First-principles data

formula & space group & functional & remark & result \\
\hline
Ag3BiSe3 & R3c & PW91 & doubtful: it includes the strain energy of another functional's geometry & heat of formation -0.16 eV/atom \\
Cu1 In4 Li1 & I422 & MACE-MPA-0 (machine-learned potential) & - & elastic stiffness constant C$_{44}$ 7.80 GPa \\